Simulation summary

Compound & Space group & Theory & Bulk modulus B$_0$ [GPa] \\
\hline
Ca$_2$CdCuO$_4$ & Cmmm, #65 & SevenNet-l3i5 (machine-learned potential) & 106 \\
Fe$_2$PtNi$_3$ & R$\bar{3}$m, #166 & MACE-MPA-0 (machine-learned potential) & 195 \\
HgAl$_2$Te$_4$ & P$\bar{4}$2m, #111 & DFT (PBEsol) & 34 \\
SrMnWO6 & P312 & r2SCAN meta-GGA & 110 \\